crystal	case	theory	remark	result
shorted capacitor of tetragonal (P42/nmc) HfO2 (100) between O-ended IrO2(100) electrodes	8 cation planes thick, clamped to the polar phase's lattice, pseudocubic indices, fourfold axis in the plane along the polar phase's long axis, rutile IrO2 strained to fit the film, abrupt single-domain model	PBEsol on r2SCAN+rVV10 geometries	not checked against measurements; the electrode is strained by up to 5.1%; the film didn't stay uniform, so its phase and any polarization are only the starting ones; an electrode reconstructed; the reference film became distorted at an interface	total energy referenced to the corresponding polar-phase capacitor -7 meV per formula unit
a shorted capacitor of tetragonal (P42/nmc) ZrO2 (100) between Ru(0001) electrodes	8 cation planes thick, clamped to the polar phase's lattice, pseudocubic indices, fourfold axis in the plane along the polar phase's long axis, hcp Ru strained to fit the film, abrupt single-domain model	RPBE on r2SCAN+rVV10 geometries	not checked against measurements; the electrode is strained by up to 5.5%; the film's middle turned polar	total energy referenced to the corresponding polar-phase capacitor 37 meV per formula unit
shorted capacitor of tetragonal (P42/nmc) HfO2 (100) between O-ended RuO2(100) electrodes	8 cation planes thick, clamped to the polar phase's lattice, pseudocubic indices, fourfold axis in the plane along the polar phase's long axis, rutile RuO2 strained to fit the film, abrupt single-domain model	PBEsol on r2SCAN+rVV10 geometries	not checked against measurements; the film's middle turned polar; an electrode reconstructed; an energy is sensitive to spin; an electrode reconstructed in the reference capacitor	total energy referenced to the corresponding polar-phase capacitor -43 meV per formula unit
short-circuited Ir(110)/Hf0.5Zr0.5O2(100)/Ir(110) capacitor with a tetragonal (P42/nmc) film	8 cation planes thick, ordered alloy, clamped to the polar phase's lattice, pseudocubic indices, fourfold axis in the plane along the polar phase's long axis, fcc Ir strained to fit the film, abrupt single-domain model	r2SCAN+rVV10	not checked against measurements	total energy referenced to the corresponding polar-phase capacitor 58 meV per formula unit; two-interface and field contribution to the energy versus the polar capacitor -0.05 J/m2